First-principles data

crystal & case & theory & remark & thermochemical threshold energy at 0 K [eV] \\
\hline
Cl-loss channel forming ZnH⁻ in DEA to gaseous ZnHCl & - & PBE0-D3(BJ)//ωB97X-D3(BJ) & not checked against measurements & 3.79 \\
gas-phase dissociative electron attachment e⁻ + SeCl(OEt) → Se(OEt)⁻ + Cl & - & PBE0-D3(BJ)//ωB97X-D3(BJ) & not checked against measurements & 0.93 \\
gas-phase dissociative electron attachment e⁻ + CuCl(C2Me2) → CuCl⁻ + MeC≡CMe & C2Me2: 2-butyne & PBE0-D3(BJ)//ωB97X-D3(BJ) & not checked against measurements & 0.42 \\
gas-phase dissociative ionization e⁻ + GeMe3(acac) → GeMe2(acac)⁺ + CH3 + 2 e⁻ & acac: acetylacetonato & PBE0-D3(BJ)//ωB97X-D3(BJ) & not checked against measurements & 7.45 \\
the gas-phase dissociative ionization e⁻ + SiH3(NEt2) → SiH2(NEt2) + H⁺ + 2 e⁻ & - & r2SCAN-D4//ωB97X-D3(BJ) & not checked against measurements & 17.16 \\
the gas-phase dissociative ionization e⁻ + AlH(AsH3) → Al(AsH3) + H⁺ + 2 e⁻ & - & PBE0-D3(BJ)//ωB97X-D3(BJ) & not checked against measurements; the neutral has a lower form & 16.46 \\
electron-induced loss of a singly charged bromine cation from gas-phase MnBr(CO)3 leaving neutral Mn(CO)3 and 2 free electrons & - & r2SCAN-D4//ωB97X-D3(BJ) & not checked against measurements & 15.61 \\
dissociative ionization of gaseous BH by electron impact to give B + H⁺ + 2 e⁻ & - & r2SCAN-D4//ωB97X-D3(BJ) & not checked against measurements & 16.90 \\
gas-phase DEA channel W(C$_6$H$_6$)(CO)$_2$ + e⁻ → W(C$_6$H$_6$)(CO)⁻ + CO & - & PBE0-D3(BJ)//ωB97X-D3(BJ) & not checked against measurements; a ground state's spin is unsure & 1.63 \\
gas-phase dissociative electron attachment e⁻ + BMe(NEtMe) → B(NEtMe) + CH3⁻ & - & PBE0-D3(BJ)//ωB97X-D3(BJ) & not checked against measurements & 3.22 \\
the gas-phase ion-pair formation e⁻ + RuClBr3 → RuClBr2⁺ + Br⁻ + e⁻ & - & CCSD(T)//ωB97X-D3(BJ) & not checked against measurements; some of this molecule's thresholds have a large triples correction; a ground state's spin is unsure & 7.91 \\
the gas-phase dissociative ionization e⁻ + MoCl(NCMe)2 → MoCl(NCMe) + MeCN⁺ + 2 e⁻ & NCMe: acetonitrile & PBE0-D3(BJ)//ωB97X-D3(BJ) & not checked against measurements; a ground state's spin is unsure & 12.12 \\